Task: estimate the DFT-LDA result for Pb2TiSnO6 (P4/mmm).
Answer: theoretical electronic band gap 1.78 eV

Task: estimate the PET-OMAD-S (machine-learned potential) result for WTi3Si2Ge2 (Pmm2).
Answer: ΔH_f -0.42 eV per atom

Q: What does r²SCAN give for RuCuAl4 (P21/m) (+3% [001] uniaxial strain)?
A: The electronic density of states near the Fermi level (within about 0.4 eV) is 0.387 states/eV per atom.

Task: estimate the r2SCAN+D3(BJ) result for Sn2GeSi (Pmm2) (+1% biaxial strain in (001), no Poisson relaxation).
Answer: electronic density of states near the Fermi level (within about 0.2 eV) 0.035 states/eV per atom, total energy per atom referenced to zero strain 2.231 meV/atom and ⟨σ_∥⟩ (tension positive) 1.289 GPa